DFT results

| Formula | System | Functional | Remark | Mean bond distance of the stretching bonds [angstrom] |
|---|---|---|---|---|
| α-cristobalite SiO<sub>2</sub>(101) slab bearing 4.9 single silanols (≡Si-OH) per square nanometer of surface | band of the O-H stretch of hydrogen-bonded OH bonded to Si (one mode per cell) at the reacting site after the step O-SiMe3* + AlCl3 → O-AlCl2* + SiMe3Cl (earlier: SiMe3(NMe2) binds at O-H and loses NMe2 as HNMe2), 1.6 nm² cell | rev-vdW-DF2 | the product may have lower forms | 0.983 |